We ran DFT (PBEsol) on As3 Be4 Na4 P1 in #44 (remark: doubtful) and found that its average ε_∞ is 8.121 and its orientationally averaged refractive index in the long-wavelength limit is 2.850.
When Ge2 Pb1 Te3 in #8 (-2% (001) biaxial strain) is calculated with r2SCAN meta-GGA (remark: doubtful), the average ε_∞ is 21.19 and the orientationally averaged refractive index in the long-wavelength limit is 4.604.
We ran BLYP on As1 Bi1 O6 Sr1 in #149 and found that its average ε_∞ is 4.511, its orientationally averaged refractive index in the long-wavelength limit is 2.124 and its refractive index difference n_e − n_o is -0.477.
When C4 K3 N4 Na1 in #6 is calculated with DFT (PBEsol), the average ε_∞ is 1.615 and the orientationally averaged refractive index in the long-wavelength limit is 1.271.
We ran r2SCAN meta-GGA on zirconia in #137 and found that its average ε_∞ is 5.074, its orientationally averaged refractive index in the long-wavelength limit is 2.252 and its refractive index difference n_e − n_o is -0.132. As measured, it has an electronic permittivity of 4.9 (tetragonal, orientation average). As measured, ZrO2 (baddeleyite, P21/c) has a size of the birefringence of 0.07 (greatest minus least index). As measured, ZrO2 (tetragonal, P42/nmc) has a refractive index of 2.05 (film, visible region, approximate).
When In3 O6 Sc1 in #31 is calculated with r2SCAN+D3(BJ)-ATM, the average ε_∞ is 5.037 and the orientationally averaged refractive index in the long-wavelength limit is 2.244.
We ran DFT (PBEsol) on Sr2Ta2O7 in Cmcm (+2.25% shear strain between [100] and [001]) and found that its average ε_∞ is 4.519 and its orientationally averaged refractive index in the long-wavelength limit is 2.126.
We ran DFT (PBEsol) on Be1 Cd3 Se1 Te3 in #160 (remark: doubtful) and found that its average ε_∞ is 8.424 and its orientationally averaged refractive index in the long-wavelength limit is 2.902.
We ran r2SCAN+D3(BJ) on F6 Ge1 Li1 Rb1 in #149 (under +3.6% shear between [0001] and [11̄00]) and found that its average ε_∞ is 1.866 and its orientationally averaged refractive index in the long-wavelength limit is 1.366.
When Ba4 H1 I1 N2 in #166 (+0.75% uniaxial strain parallel to [0001]) is calculated with DFT (PBEsol) (remark: doubtful), the average ε_∞ is 6.601 and the orientationally averaged refractive index in the long-wavelength limit is 2.569.
We ran DFT (PBEsol) on Cl1 I3 In1 Na1 Rb2 in #6 and found that its average ε_∞ is 3.634 and its orientationally averaged refractive index in the long-wavelength limit is 1.906.
When Au1 Bi2 K4 Rb1 in #166 is calculated with DFT (PBEsol) (remark: doubtful), the average ε_∞ is 8.503 and the orientationally averaged refractive index in the long-wavelength limit is 2.916.
We ran r2SCAN meta-GGA on Ge2 Sr1 Te3 in #164 (remark: doubtful) and found that its average ε_∞ is 17.61 and its orientationally averaged refractive index in the long-wavelength limit is 4.196.
When Cs1 Rb1 S1 Sb2 Te3 in #1 is calculated with r2SCAN+D3(BJ)-ATM, the average ε_∞ is 6.111 and the orientationally averaged refractive index in the long-wavelength limit is 2.472.
We ran DFT (PBEsol) on Br2 Cl1 In1 Sr1 in #11 and found that its average ε_∞ is 4.069 and its orientationally averaged refractive index in the long-wavelength limit is 2.017.
We ran r2SCAN meta-GGA on At1 H2 Li1 Na2 in #139 and found that its average ε_∞ is 3.754, its orientationally averaged refractive index in the long-wavelength limit is 1.938 and its refractive index difference n_e − n_o is -0.056.
We ran DFT (PBEsol) on Al3 Ga1 P2 Sb2 in #5 (remark: doubtful) and found that its average ε_∞ is 11.34 and its orientationally averaged refractive index in the long-wavelength limit is 3.368.
When Al2 In2 N7 Sc3 in #166 is calculated with DFT (PBEsol) (remark: doubtful), the average ε_∞ is 9.224 and the orientationally averaged refractive index in the long-wavelength limit is 3.037.
When Al4 Ga1 Sb5 in #82 is calculated with DFT (PBEsol) (remark: doubtful), the average ε_∞ is 12.83 and the orientationally averaged refractive index in the long-wavelength limit is 3.582.
When Ba1 Hg1 Se2 in #38 (+2% uniaxial strain parallel to [100]) is calculated with DFT (PBEsol) (remark: doubtful), the average ε_∞ is 8.410 and the orientationally averaged refractive index in the long-wavelength limit is 2.900.
We ran r2SCAN meta-GGA on Au2 Rb2 S1 Se3 in #38 and found that its average ε_∞ is 6.446 and its orientationally averaged refractive index in the long-wavelength limit is 2.539.
We ran DFT (PBEsol) on MgSe2 in Pnnm (on the lattice of MgTe2) (remark: doubtful) and found that its average ε_∞ is 7.522 and its orientationally averaged refractive index in the long-wavelength limit is 2.743.
We ran DFT-LDA on Au1 C2 Rb1 in #131 (remark: doubtful: it relaxed to a cell whose proportions differ from the given one's by over 8%) and found that its average ε_∞ is 4.568, its orientationally averaged refractive index in the long-wavelength limit is 2.137 and its refractive index difference n_e − n_o is -0.393.
When yttrium pyrogermanate in #12 is calculated with r2SCAN+D3(BJ), the average ε_∞ is 3.274 and the orientationally averaged refractive index in the long-wavelength limit is 1.810. In the lab, Y2Ge2O7 (P41212) shows a refractive index of 1.84.